Simulation summary

PdAu2In(100) (I-4m2), 6.2-Å-thick slab
functional: HSE06
calculated band gap: 0.00 eV

Y3AsS2(100) (Immm), 7.9-Å-thick slab
functional: rev-vdW-DF2
calculated band gap: 0.00 eV

SrHN(110) (I4mm), 10.6-Å-thick slab
functional: HSE06
calculated band gap: 1.88 eV

Nb8Fe (Fmmm), (010) surface, 9.7 Å film
functional: HSEsol
calculated band gap: 0.00 eV

HfCoAl2, (001) film, about 13 Å thick (on the ordered crystal's own axes)
functional: HSE06
calculated band gap: 0.00 eV

Sc2ZnAl2 (P4/mbm)
functional: SG4
calculated band gap: 0.00 eV

ZrSn3Se8 (P2/m), 2D sheet, 1L
functional: SOGGA
remark: doubtful: the gap is so narrow that the bands may be crossed or inverted
calculated band gap: 0.07 eV

PdSbF6(001) (Fm-3m), 8.3-Å-thick slab
functional: PBEsol+DMFT
calculated band gap: 1.57 eV

Ag3Cu2 (I4/mmm)
functional: HSE12s
calculated band gap: 0.00 eV

SnGe8C(11-20) (R3m), 7.9-Å-thick slab
functional: r²SCAN
remark: doubtful: the gap is so narrow that the bands may be crossed or inverted
calculated band gap: 0.02 eV

AuCoO2(11-20) (R-3m), 10.0-Å-thick slab
functional: HISS
calculated band gap: 1.07 eV

BaCa2P2(10-11) (P-3m1), 10.8-Å-thick slab
functional: HISS
calculated band gap: 2.36 eV

Li2ZrF6(10-11) (P-31m), 6.3-Å-thick slab
functional: HSE06
calculated band gap: 9.06 eV

RbSnCl3(010) (Amm2), 7.6-Å-thick slab
functional: HSE06
remark: doubtful: the cells may differ in a second way, such as a distortion that only some of them made, so their differences needn't come from the stated change
calculated band gap: 3.65 eV

tetragonal Heusler FeRh2Sn(100), 4.1-Å-thick slab
functional: SOGGA
calculated band gap: 0.00 eV

Cd2Si2SbPAs2 (C2)
functional: DD-RSH-CAM
calculated band gap: 1.14 eV

Mg3Sc3Pd2Au (P-62m)
functional: r2SCAN+SOC
calculated band gap: 0.00 eV

Hf2Nb2CN2 (Imm2), (100) surface, 4.4 Å film
functional: r²SCAN
calculated band gap: 0.00 eV

Ba2LaAg6 (P6/mmm)
functional: r2SCAN+SOC
calculated band gap: 0.00 eV

Hf2Co3Ge (P6_3/mmc)
functional: r²SCAN
calculated band gap: 0.00 eV

V3Ga2 (P4/mbm), (100) surface, 13.0 Å film
functional: HISS
calculated band gap: 0.00 eV

SrSnF6 (Fm-3m), (001) surface, 13.1 Å film
functional: HSE06
calculated band gap: 7.49 eV

BaGaSnH (P3m1), (11-20) surface, 4.5 Å film
functional: HISS+SOC
calculated band gap: 0.82 eV

Ru2RhAl3(10-10) (P-3m1), 7.3-Å-thick slab
functional: HSE12s
calculated band gap: 0.00 eV

Mg4La2PtPd (Amm2)
functional: PBEsol
calculated band gap: 0.00 eV

RbIF(001) (I4/mmm), 10.3-Å-thick slab
functional: HISS+SOC
calculated band gap: 0.00 eV

HfMo2Ga2 (P4/mbm), (101) surface, 10.6 Å film
functional: PBEsol
calculated band gap: 0.00 eV

TiCo2P2(11-20) (P-3m1), 5.4-Å-thick slab
functional: r²SCAN
calculated band gap: 0.00 eV

Ta16AgAu (C2/m)
functional: HSE06
calculated band gap: 0.00 eV

LaLu3Cr4C2Si4 (Amm2)
functional: HSE06
calculated band gap: 0.00 eV

UHg2(11-20) (P6/mmm), 10.1-Å-thick slab
functional: LDA
calculated band gap: 0.00 eV

Pd8AgGa2 (C2/m)
functional: HSE06
calculated band gap: 0.00 eV